Calculations on the gas-phase ligand exchange BHBr2 + AlH3 → BH2Br + AlH2Br with ωB97X-D3(BJ) yield a distance between the B and Br atoms of the reacting bond in the first reactant of 1.89 angstrom, a Mayer bond order of the first reactant's reacting boron–bromine bond of 1.34, a B partial charge in the first reactant (Hirshfeld scheme) of 0.12 e, an Al–H interatomic distance for the bond undergoing reaction in the second reactant of 1.59 angstrom, a MBO of the reacting Al–H bond in reactant 2 of 0.95 and a charge on the aluminum centre in the second reactant by Hirshfeld partitioning of 0.49 e.

Calculations on the exit-channel complex of the gas-phase BHBr2 + AlH3 → BH2Br + AlH2Br ligand exchange (multiplicity: singlet) with ωB97X-D3(BJ) yield a d(B–Br) for the bond broken by the reaction of 3.87 angstrom, a Mayer bond order of the reaction's scissile B–Br bond of 0.00, a d(Al–H) for the bond broken by the reaction of 3.11 angstrom, a Mayer bond order of the reaction's scissile Al–H bond of 0.00, a B-H bond distance (bond that forms during the reaction) of 1.19 angstrom and a Mayer bond order of the new B–H bond made by the reaction of 0.99.